DFT results

reactant complex (Mo(CO)5 + Si(OH)(CH3)(OSiH3)2 → MoH(OSi(CH3)(OSiH3)2)(CO)5, gas phase), singlet; second reactant: a molecular model of a silanol beside a methyl; surface modeled: a low-k organosilicate
functional: PBE0-D3(BJ)//ωB97X-D3(BJ)
remark: not checked against measurements
298 K enthalpy referenced to the isolated reactants: -91.2 kJ mol⁻¹

product complex of the gas-phase abstraction TiCpCl3 + H → TiCpCl2 + HCl, S = 1/2
functional: r2SCAN-D4//ωB97X-D3(BJ)
remark: not checked against measurements
298 K enthalpy referenced to the isolated reactants: -82.4 kJ mol⁻¹

reactant complex (RC) of the oxidative addition Mo(CO)5(g) + H2O(g) → MoH(OH)(CO)5(g), total electron spin 0
functional: PBE0-D3(BJ)//ωB97X-D3(BJ)
remark: not checked against measurements
298 K enthalpy referenced to the isolated reactants: -74.7 kJ mol⁻¹

entrance-channel complex of the gas-phase AlF3 + Zn(C2H5)2 → Al(C2H5)F2 + Zn(C2H5)F exchange reaction, total electron spin 0
functional: ωB97M-V//ωB97X-D3(BJ)
remark: not checked against measurements
298 K enthalpy referenced to the isolated reactants: -55.4 kJ mol⁻¹

entrance-channel complex of the gas-phase Al(CH3)2Cl + SiH2Cl2 → Al(CH3)Cl2 + SiH2ClCH3 exchange reaction, total electron spin 0
functional: PBE0-D3(BJ)//ωB97X-D3(BJ)
remark: not checked against measurements
298 K enthalpy referenced to the isolated reactants: -33.4 kJ mol⁻¹

intermediate local minimum on the PES of the gas-phase insertion Ti(CH3)Cl3 + SiH2 → Ti(SiH2Cl)(CH3)Cl2, S = 0, new bonds formed and old bonds not yet broken
functional: PW6B95-D3(BJ)//ωB97X-D3(BJ)
remark: not checked against measurements
298 K enthalpy referenced to the isolated reactants: -142.5 kJ mol⁻¹

intermediate in the gas-phase ligand metathesis WCl5 + AlI3 → WCl4I + AlClI2, doublet, with both the old and the new bonds
functional: r2SCAN-D4//ωB97X-D3(BJ)
remark: not checked against measurements; strong spin-orbit coupling is left out
298 K enthalpy referenced to the isolated reactants: -91.5 kJ mol⁻¹

reactant complex of the gas-phase oxidative addition CoCp(CO) + CH3OH → CoH(CH3O)Cp(CO), total spin 1
functional: r2SCAN-D4//ωB97X-D3(BJ)
remark: not checked against measurements
298 K enthalpy referenced to the isolated reactants: -37.8 kJ mol⁻¹

the reactant complex of the gas-phase insertion IrF6 + SiCl2 → Ir(SiCl2F)F5, quartet
functional: ωB97M-V//ωB97X-D3(BJ)
remark: not checked against measurements; strong spin-orbit coupling is left out
298 K enthalpy referenced to the isolated reactants: -230.8 kJ mol⁻¹

entrance-channel complex of the gas-phase AlH(CH3)2 + SiH2I2 → Al(CH3)2I + SiH3I exchange reaction, total electron spin 0
functional: PBE0-D3(BJ)//ωB97X-D3(BJ)
remark: not checked against measurements
298 K enthalpy referenced to the isolated reactants: -36.6 kJ mol⁻¹

initial complex formed between MoO2Br2 and N2H4 in the gas phase before protolytic cleavage to MoO2(NH2NH)Br and HBr, total electron spin 0
functional: r2SCAN-D4//ωB97X-D3(BJ)
remark: not checked against measurements
298 K enthalpy referenced to the isolated reactants: -84.5 kJ mol⁻¹

pre-reaction complex of the gas-phase ligand exchange ZrF4 + SiH3N(CH3)2 → Zr(N(CH3)2)F3 + SiH3F, total electron spin 0
functional: ωB97M-V//ωB97X-D3(BJ)
remark: not checked against measurements
298 K enthalpy referenced to the isolated reactants: -87.5 kJ mol⁻¹